crystal; method; remark; dissociation energy at 0 K [eV]
gas-phase dissociation Sc(SiH3)Cl2⁺ (rearranged) → ScCl2 + SiH3⁺; ωB97M-V//ωB97X-D3(BJ); "not checked against measurements; unsure, as CCSD(T) disagrees"; 2.52
the gas-phase dissociation SiClBrI2⁻ → SiClI2 + Br⁻; ωB97M-V//ωB97X-D3(BJ); not checked against measurements; 2.03
gas-phase dissociation TiCl4(PMe3)⁺ → TiCl4⁺ + PMe3; ωB97M-V//ωB97X-D3(BJ); not checked against measurements; 3.86
O loss from MnO(OH)2⁺ to give Mn(OH)2⁺ in the gas phase; ωB97M-V//ωB97X-D3(BJ); "not checked against measurements; unsure, as CCSD(T) disagrees; a ground state's spin is unsure; spin-contaminated"; 2.14